DFT results

compound & space group & system & theory & calculated energy gap [eV] \\
\hline
In5Cl3I2 & C2/m & (0 1 0) facet, 9.5 Å thick film & PBEsol & 1.53 \\